Calculated properties

PdNiSi2 [P21] by PET-OMat-S (machine-learned potential) => shear modulus (Hill average) 22.04 GPa, Young's modulus (Hill average) 63.16 GPa, Poisson's ratio (Hill average) 0.433, longitudinal speed of sound in a polycrystal 5.135 km/s, transverse speed of sound in a polycrystal 1.768 km/s, elastic Debye temperature 254.3 K
tetragonal IrLaGe3 [I4mm], Ga on the Ge site (4-fold site), doped with 16.7% gallium by PBE => density of states within about 0.4 eV of the Fermi level 0.335 states/eV per atom
Bi2Sb4Te9 [C2/m], sheet, 1 layer by PBE+D3(BJ) => energy of formation -0.07 eV/atom
(100)-oriented orthorhombic Ga2AlN3 surface [Imm2], t_film = 4.7 Å by PBE+D3(BJ) (remark: doubtful: it includes the strain energy of another functional's geometry) => surface energy 2.40 J/m2
monoclinic Pb2Si3C5 [C2] by HSE06@PBE => theoretical smallest direct gap 2.765 eV
paratellurite (TeO2), (001)-oriented surface, t_film = 7.4 Å by GLLB-SC => theoretical band gap 5.34 eV; vs experiment: bulk TeO2 (α, P41212): optical gap 3.75 eV
(0001)-oriented corundum-type Ti2O3 surface [R-3c], t_film = 6.9 Å by r2SCAN => ionization energy 3.36 eV
Cu2ScGaO4 [P-3m1], Ti substituting for Ga, 1 in 4 by HSE06 => net spin moment of the cell 1 μB, largest spin moment on one atom 0.888 μB
Sn5Ba, slab cut parallel to the (11-20) plane, thickness of about 8 Å, with substitution of the outermost Sn by Ge by PBEsol => mean distance to the nearest neighbour 2.903 Å, height between the outermost atoms 5.008 Å, distance from a replaced site to the nearest atom of the rest of the film 2.902 Å
SnSi2Ge3 [Imm2] by PET-MAD-S 1.6 (machine-learned potential) => energy of formation 0.04 eV/atom
(11-20)-oriented rhombohedral AlB3P2As2 surface [R3m], t_film = 5.1 Å by LDA => surface energy 1.40 J/m2
nevskite (BiSe), neutral Bi vacancy (site 3 of 3), Se-rich limit, 36-atom supercell by r2SCAN+D3(BJ) => defect formation energy 1.76 eV
tetragonal ZrO2, Sc on the Zr site, substituted fraction x = 1/8 by PBE (remark: doubtful) => net spin moment of the cell 0.310 μB, largest spin moment on one atom 0.024 μB
(001)-oriented wolframite-type TaScO4 surface, t_film = 10.2 Å by PBEsol => ionization energy 6.74 eV
α-NaS [P-62m], (10-10) surface, 11.1 Å film by PBE => electron affinity 3.51 eV
cubic PbAg [Pm-3m] by LAK => density of states within about 0.4 eV of the Fermi level 0.370 states/eV per atom